{"formula": "Cs2SnP2", "sg": "Ibam, orthorhombic", "xc": "HSE06 hybrid DFT", "computed smallest valence-to-conduction band separation at the same k-point [eV]": 2.42}
{"formula": "RbBaTiNbO6", "sg": "R3m, rhombohedral", "xc": "HSE06 hybrid DFT", "computed smallest valence-to-conduction band separation at the same k-point [eV]": 3.92, "computed band gap in the presence of spin-orbit coupling [eV]": 3.90}
{"formula": "Ra2Ba4Er3Pa3O18", "sg": "C2/m, monoclinic", "xc": "HSE06 hybrid DFT", "remark": "4f levels left out", "computed smallest valence-to-conduction band separation at the same k-point [eV]": 5.46, "computed band gap in the presence of spin-orbit coupling [eV]": 5.09}
{"formula": "Mg2Zn3O8H8Br4Cl2", "sg": "P-1, triclinic", "xc": "HSE06 hybrid DFT", "computed smallest valence-to-conduction band separation at the same k-point [eV]": 2.95, "computed band gap in the presence of spin-orbit coupling [eV]": 2.79}
{"formula": "YGeSbTe4", "sg": "Pnma, orthorhombic", "xc": "HSE06 hybrid DFT", "computed smallest valence-to-conduction band separation at the same k-point [eV]": 0.80}
{"formula": "ZnSi36C36", "sg": "P-3m1, trigonal", "xc": "HSE06 hybrid DFT", "computed smallest valence-to-conduction band separation at the same k-point [eV]": 2.00, "mass density [g/cm3]": 3.29, "E_hull (compound itself excluded from the hull) [meV per atom]": 26}
{"formula": "Zn2PtO4", "sg": "P4122", "xc": "HSE06 hybrid DFT", "computed smallest valence-to-conduction band separation at the same k-point [eV]": 3.53, "computed band gap in the presence of spin-orbit coupling [eV]": 3.49}
{"formula": "K3BaCoHf4O12", "sg": "P3m1, trigonal", "xc": "HSE06 hybrid DFT", "computed smallest valence-to-conduction band separation at the same k-point [eV]": 3.24, "computed band gap in the presence of spin-orbit coupling [eV]": 3.23}